Simulation summary

1. tetragonal AlMoV2 [P4/mmm]: r²SCAN mean local plus induced spin moment per V atom 0.95 μB